Simulation summary

compound	symmetry	case	method	remark	work-function shift Δφ with respect to the clean surface [eV]
cubic copper (Cu)	Fm-3m	foreign Ga atom on the (100) crystal face, unreconstructed vicinal (9 -1 1) surface, steps along [011], terrace width 11.4 Å, one Ga per 7.6 Å of step length, Ga adatom attached to the step	DFT-PBEsol	converged only to about 0.04 eV	-0.06